1. the aqueous cleavage of the Ge-Si bond of GeH(OH)2-SiH3 (a cluster model of SiGe) by OH⁻, 3 further explicit waters, etchant at 1 mol/L, associative path: DLPNO-CCSD(T)/CBS//B3LYP-D4 plus ωB97M-V/SMD solvation (remark: this method missed its lab check) Gibbs free energy of the reactant complex relative to the separated reactants at 25 °C 14.7 kJ mol⁻¹, Gibbs energy of activation for TS1 measured from the separated reactants (Ge-O formation and H transfer, 25 °C) 37.6 kJ mol⁻¹, free energy of intermediate 1 (adduct) at 25 °C with respect to the separated reactants 33.5 kJ mol⁻¹, Gibbs energy of the Ge–Si cleavage transition state (TS2) at 25 °C measured from the reactants at infinite separation 87.8 kJ mol⁻¹, G(INT2) − G(separated reactants) at 25 °C (bond broken, new group on the center) 74.0 kJ mol⁻¹, Gibbs free energy of TS3 (H transfer) relative to the separated reactants at 25 °C 84.7 kJ mol⁻¹
2. polar orthorhombic (space group No. 29) ZrO2 with Ce on 12.5% of cation sites, the dopants arranged to fill adjacent cation planes normal to c in turn, no external stress, supercell composition Zr28Ce4O64: DFT (LDA) (remark: not checked against measurements) K_VRH 226 GPa, Hill-averaged shear modulus 99 GPa
3. amorphous In-Ga-Zn oxide (In:Ga:Zn = 2:1:2), O atom (neighbours Zn at 1.86 Å (which has 3 O), Ga at 1.94 Å (6 O), In at 2.14 Å (5 O); 3.13 Å from the defect) at an O vacancy (charge +1; the missing O was bonded to 1 In, 1 Ga and 1 Zn; nearest metals Ga at 1.7 Å, Zn at 2.0 Å, In at 2.1 Å, In at 3.3 Å and Zn at 3.4 Å): LAK on r2SCAN geometries (remark: a learned potential made the glass; the structure isn't a minimum in HSE06; this form is never the stable one in HSE06) local s spin magnetization inside the PAW sphere 0.004 electrons, p contribution to the atom's net spin in its projector augmented-wave (PAW) sphere 0.061 electrons
4. Mo (Im-3m, #229), surface step with line direction [-111] on the (211) plane, unreconstructed, monatomic step, from vicinal (312), terrace width 6.6 Å: DFT-PBEsol (remark: such dipoles came out smaller than the few measured ones) step dipole per period along the edge (positive values lower the work function) -0.057 D
5. an extra Na atom in amorphous CaMgSi2O6, Fermi level at mid-gap: HSE06 on r2SCAN geometries (remark: not checked against measurements; a learned potential made the glass) minimum-energy charge state q 1 e
6. a free-standing (010) film of 6 cation layers cut from polar orthorhombic (Pca21) HfO2, polar axis c, with 1 NH3 taken up on each face per 26 Å² cell: one-shot HSE06 on r2SCAN+rVV10 orbitals and geometries (remark: not checked against measurements; sensitive to the arrangement of H; the k-mesh can miss a band edge) ionisation energy I (mean of top and bottom faces) 6.05 eV, χ (mean of both faces) 0.76 eV, theoretical E_g (counting any surface states) 5.29 eV
7. CF2/α-quartz SiO2(0001), geminal silanol density 9.7 nm⁻², not dissociated, surface concentration 0.70E14 cm-2: r2SCAN+rVV10 (remark: at best metastable, as a reacted form is lower in r2SCAN+rVV10) d_min(C_ads···H_surf), nonbonded 1.82 Å, maximum adsorption-induced C–F bond length change -0.010 Å
8. gas-phase reaction Al(tBu)3 + H2O → Al(tBu)2(OH) + isobutane: PBE0-D3(BJ) modulus of the imaginary harmonic frequency of the transition structure 1138 cm^-1, length of the O-H bond being cleaved at the first-order saddle point 1.170 Å, length of the Al-C bond being cleaved at the first-order saddle point 2.204 Å, d_TS(C-H), forming bond 1.512 Å, d_TS(Al-O), forming bond 1.906 Å
9. wurtzite GaN with Ca on 8.33% of the cation sites and Hf on 8.33% of the cation sites, stress-free, one quasi-random Ga40Ca4Hf4N48 cell, single domain: DFT (LDA) (remark: not checked against measurements) e33 piezoelectric coefficient 1.17 C/m2, e31 piezoelectric coefficient -0.50 C/m2, e15 piezoelectric coefficient -0.34 C/m2, effective e31 of a clamped film -0.94 C/m2
10. α-MoSi2 (I4/mmm), Cr on Mo's site: DFT-PBEsol (remark: not checked against measurements) hydrostatic strain-induced shift in formation energy at ΔV/V = -1.5% -91 meV, hydrostatic strain-induced shift in formation energy at ΔV/V = +1.5% 86 meV, change in defect formation energy at -2% biaxial strain in the (001) plane -201 meV, change in defect formation energy at +2% biaxial strain in the (001) plane 157 meV, change in defect formation energy at -1% strain under uniaxial stress along [100] -35 meV, change in defect formation energy at +1% strain under uniaxial stress along [100] 31 meV
11. Ge-Ge scission by H2O(l) (Ge model cluster: GeH(GeH3)(OH)-GeH3), 3 additional explicit water molecules, pure water, direct pathway without an adduct, not the lowest path found: r2SCAN-D4/SMD//B3LYP-D4 (remark: this method missed its lab check; the vibrations don't confirm a saddle; ωB97M-V's barriers for Ge and SiGe are far above those from measured etch rates) largest free energy barrier at 25 °C measured from the reactants or any preceding minimum 136.0 kJ mol⁻¹
12. reaction AlF3(g) + Si2H6(g) → Al(SiH3)F2(g) + SiH3F(g): transition-state theory with Eckart tunneling on PBE0-D3(BJ)//ωB97X-D3(BJ) (remark: not checked against measurements) log10 of the high-pressure-limit rate constant (cm³ molecule⁻¹ s⁻¹) at 100 °C -23.2, log10 of the high-pressure-limit rate constant (cm³ molecule⁻¹ s⁻¹) at 200 °C -21.2, log10 of the high-pressure-limit rate constant (cm³ molecule⁻¹ s⁻¹) at 300 °C -19.9, log10 of the high-pressure-limit rate constant (cm³ molecule⁻¹ s⁻¹) at 400 °C -18.9
13. gaseous SnH(OH)2, name: hydridodihydroxotin: ωB97X-D3(BJ) zero-point vibrational energy 0.871 eV, lowest harmonic vibrational frequency 150 cm^-1, highest vibrational frequency in the harmonic approximation 3902 cm^-1
14. (0001) surface of LaF3, reaction La(NMe2)2* + F* + Ga(NMe2)3(g) → La(NMe2)3* + GaF(NMe2)2(g) at a top La atom (originally bonded to 9 F), lateral cell area of 1.33 nm²: HSE06-D3(BJ)//r2SCAN+rVV10 (remark: not checked against measurements; a state may be metastable) reaction energy of the ligand's uptake 1.37 eV
15. Mg/Si co-substituted wurtzite AlN with cation-site fractions of 16.7% Mg and 16.7% Si, (0001)-oriented film at -3% biaxial strain, single Al32Mg8Si8N48 special quasirandom structure: r2SCAN+rVV10 average Bader charge of Al 2.50 e, average Bader charge of Mg 1.69 e, average Bader charge of Si 3.16 e, average Bader charge of N -2.48 e
16. bare Cu(111), tetrakis(dimethylamido)hafnium adsorbed on a full inhibitor layer of methanethiol (bound by MeSH → CH3S* + ½ H2; 6.1 per nm²), 1.48 nm² cell, gas at 10 Pa: transition-state theory on r2SCAN+rVV10 (remark: not checked against measurements; with estimated vibrations) common logarithm of the fraction of sites occupied by the intact molecule at equilibrium at 250 °C, disregarding reactions -9.7
17. dissociative electron attachment to gas-phase AsOI2 yielding AsI2⁻ + O: r2SCAN-D4//ωB97X-D3(BJ) (remark: not checked against measurements; a ground state's spin is unsure) thermochemical threshold at 0 K 1.73 eV
18. Cs4Au7Sn2 (R-3m, #166), r2SCAN-relaxed structure: PBEsol + Boltzmann transport with a constant mean free path (remark: the same calculation in r2SCAN missed its lab check; a component's sign depends on the scattering that is assumed) ordinary Hall coefficient for B ∥ a and ω_cτ ≪ 1 at 295 K (R_H < 0 for electrons) -0.188 ×10⁻¹⁰ m³/C, low-field ordinary Hall coefficient R_H at 295 K for B ∥ c -36.5 ×10⁻¹⁰ m³/C, direction-averaged ordinary low-field Hall coefficient R_H at 295 K (negative for electrons) -12.3 ×10⁻¹⁰ m³/C
19. β-Si3N4(0001) with 6.0 NH2 and 6.0 NH per nm², N atom (in C7H14HfN3; bonded to H, N and Hf; accepting an H bond from N) of the adsorbed product of the step N-Hf(C5H5)(NMe2)2* + N2H4 → N-Hf(C5H5)(NMe2)(NHNH2)* + HNMe2 (earlier: HfCp(NMe2)3 binds at N-H and loses NMe2 as HNMe2), coverage 0.67 per nm²: r2SCAN ΔSCF on r2SCAN+rVV10 geometries (remark: its lab check passed, but had no case like this; the product may have lower forms) BE(N 1s) relative to E_vac of the surface prior to adsorption (single-line experimental calibration) 402.82 eV, N 1s relative binding energy (substrate line set to zero) 2.40 eV, N 1s CLS in the initial-state approximation, relative to the substrate peak 1.75 eV, final-state contribution to the N 1s core-level shift relative to the substrate peak 0.65 eV
20. pseudomorphic nickel on platinum (110), 2 ML coverage: r2SCAN+rVV10 (remark: the slab's magnetism may be an artefact) E_vac − E_F 4.14 eV, minimum interatomic distance between the first monolayer and substrate Pt 2.61 Å, Bader charge per atom in the first layer 0.23 e, abs(m_s) per atom in the topmost layer, Hirshfeld partitioning 1.07 μ_B, surface-layer d-band centre with respect to the Fermi level -1.71 eV
21. pristine (0001) facet of α-phase Al2O3, C atom (bonded to H and 2 C, and to Al of the surface) of intact adsorbed thiophene, adsorbed at an areal density of 0.73/nm²: PBEsol ΔSCF on r2SCAN+rVV10 geometries (remark: not checked against measurements) core-level C 1s binding-energy shift (relative to C bonded to H and 2 C in gaseous thiophene) 0.24 eV
22. Ni adatom on free-standing 1H-MoS2 monolayer with a MoS_3 vacancy cut from the upper face, one Mo removed with three of its S neighbours, deposited from above, final relaxed position, 77 atoms in the periodic sheet: r2SCAN+rVV10 E_HOMO vs. vacuum level on the side with the atom -5.76 eV, lowest unoccupied level relative to vacuum on the atom side -5.36 eV
23. Mg at the Mo(110)/α-quartz SiO2(0001) coincidence interface with O-terminated SiO2, A = 1.19 nm² per solute, coincidence lattice of 17:6 surface meshes, azimuthal rotation 4.7°, SiO2 strained by -0.9% and -4.3%: DFT-PBEsol (remark: the same calculation in r2SCAN missed its lab check; an idealized interface, with no sites tried inside the SiO2; the partner has distorted; the conductor would break within itself first; the fracture surfaces are metastable; the bare oxygen-rich face may have a lower form) Rice-Wang ΔW_sep per solute, solute retained on the cleaved Mo surface (< 0 embrittling) -0.90 eV
24. B2 PdBe (Pm-3m): DFT-PBEsol (remark: not checked against measurements; the lattice has imaginary phonons at 295 K in one or more functionals) ρ₀ × λ, isotropic constant electron mean free path 8.06 ×10⁻¹⁶ Ω m²